First-principles data

At the r2SCAN with HSE06 band edges level, ZrGa on AlGaN2(0001) (remark: this method failed its lab check) shows an electron barrier of -0.07 eV and a hole barrier of 4.26 eV.
According to r2SCAN+rVV10 with HSE06 band edges, the Ti2O3(11-20) [R-3c]/BeSiN2(100) [Pna2_1] interface (remark: this method failed a lab check: a barrier's change between two metals on one substrate) has an electron barrier of 3.13 eV and a hole barrier of 3.37 eV.
At the HSE06 level, C in place of Si at the interface of Ti5Si3(0001) on Si(111) (1.95×10¹⁴ per cm²) (remark: another sort of site lies lower; a lone dopant may differ; an idealized interface; the same calculation in r2SCAN failed its lab check) shows an electron barrier of 0.57 eV and a hole barrier of 0.59 eV.
At the r2SCAN with hybrid band edges level, 3C-SiC covered by amorphous HfO2 (remark: a learned potential made the glass; this method failed its lab check) shows an electron barrier of 2.367 eV and a hole barrier of 1.643 eV. In the lab, the interface of HfO2 with SiC (4H) shows a conduction band offset of 1.1 eV (HfO2's edge is the higher). In the lab, the interface of SiC with HfO2 (amorphous) shows a valence band offset of 1.74 eV (in size, film, approximate).